r2SCAN+D3(BJ) run on γ-InSe, neutral V_Se center (site 1 of 2), 28-atom simulation cell finished: average nearest-neighbor outward relaxation at the defect site = -0.318 angstrom, maximum host-atom displacement Δr_max = 0.363 angstrom
r2SCAN run on MoWC [P21212], neutral V_W center, 24-atom simulation cell finished: average nearest-neighbor outward relaxation at the defect site = -0.056 angstrom, maximum host-atom displacement Δr_max = 0.121 angstrom
PBE+D3(BJ) run on ScBiSTe2 [R3m], neutral Te_Bi center (site 2 of 2), 30-atom simulation cell finished: average nearest-neighbor outward relaxation at the defect site = -0.063 angstrom, maximum host-atom displacement Δr_max = 0.088 angstrom
PBEsol run on Al6P5As [P-4m2], neutral P_As center, 48-atom simulation cell finished: average nearest-neighbor outward relaxation at the defect site = -0.060 angstrom, maximum host-atom displacement Δr_max = 0.060 angstrom
PBE run on Al4CuRh [I422], neutral Al_Cu center, 24-atom simulation cell finished: average nearest-neighbor outward relaxation at the defect site = 0.074 angstrom, maximum host-atom displacement Δr_max = 0.123 angstrom
PBE run on MnMgS2 [Pm], neutral V_S center (next to 3 Mg and 2 Mn), 32-atom simulation cell finished: average nearest-neighbor outward relaxation at the defect site = -0.129 angstrom, maximum host-atom displacement Δr_max = 0.543 angstrom
r2SCAN run on ordered Hf0.75Zr0.25N [P4/mmm], neutral V_N center (next to 5 Hf and 1 Zr), 32-atom simulation cell finished: average nearest-neighbor outward relaxation at the defect site = -0.007 angstrom, maximum host-atom displacement Δr_max = 0.051 angstrom
PBE+D3(BJ) run on WS2 [P63/mmc], neutral V_W center, 24-atom simulation cell finished: average nearest-neighbor outward relaxation at the defect site = 0.000 angstrom, maximum host-atom displacement Δr_max = 0.078 angstrom
PBE run on marcasite-type RuSb2 [Pnnm], neutral Sb vacancy, 24-atom cell finished: average nearest-neighbor outward relaxation at the defect site = 0.080 angstrom, maximum host-atom displacement Δr_max = 0.305 angstrom
PBEsol run on ScTaReZn [F-43m], neutral Zn vacancy, 32-atom cell finished: average nearest-neighbor outward relaxation at the defect site = -0.094 angstrom, maximum host-atom displacement Δr_max = 0.131 angstrom
PBE+D3(BJ) run on Ge2CO2 [I-4m2], neutral V_O center, biaxially strained by -0.5% in the (001) plane (ordered-cell indices), supercell of 25 atoms finished: average nearest-neighbor outward relaxation at the defect site = -0.114 angstrom, maximum host-atom displacement Δr_max = 0.115 angstrom
PBEsol run on Nb5TaAsP5 [Cm], neutral As_Nb center (site 5 of 5), 36-atom simulation cell finished: average nearest-neighbor outward relaxation at the defect site = 0.051 angstrom, maximum host-atom displacement Δr_max = 0.103 angstrom